Computed values

[r2SCAN on HSE06 geometries] wurtzite ZnO in P63mc, Cr on Zn's site, charge +2, spin 1, about C3v symmetry, nucleus: O with 1 Cr at 1.79 Å and 3 Zn at 2.11 Å, 1.79 Å from the atom with the most spin (remark: in a test radical the isotropic part was over 25% off the all-electron value): ¹⁷O isotropic hyperfine coupling constant = -1.85 MHz, ¹⁷O dipolar hyperfine coupling T (A∥ = a_iso + 2T) = 3.92 MHz
[DD-PBE0 on HSE06 geometries] bixbyite In2O3, Ni_{In}, charge 0, spin 1/2, on the In site with 6 O at a mean 2.18 Å, about Ci symmetry, nucleus: O with 1 Ni at 1.96 Å and 3 In at 2.19 to 2.25 Å, 1.96 Å from the atom with the most spin, mean of 2 alike: ¹⁷O isotropic hyperfine coupling constant = -9.20 MHz, ¹⁷O dipolar hyperfine coupling T (A∥ = a_iso + 2T) = 4.38 MHz, CQ(¹⁷O) = -4.61 MHz, Voronoi spin population of the atom = -0.036 electrons